Calculated properties

compound  symmetry  system  method  remark  result
6R-tantalum diselenide  -  Hf$_{Ta}$ (site 2 of 2), 25% Hf  r²SCAN+rVV10  -  lattice constant a 3.523 Å; lattice constant c 38.05 Å; mean distance from the doped site to its 6 nearest neighbours 2.650 Å; change in volume per atom 3.397 %
Mg2Fe3Sn  R-3m  Pb substituting for Mg, 1 in 8  DFT-PBEsol  doubtful  net spin moment of the cell 23.96 μB
Ti$_{3}$NSe (110) surface  Cmcm  12.2 Å film  hybrid DFT (HSE06)  -  work function 3.5 eV
antifluorite magnesium silicide (311) surface  -  11.4 Å film  N12  -  work function 3.4 eV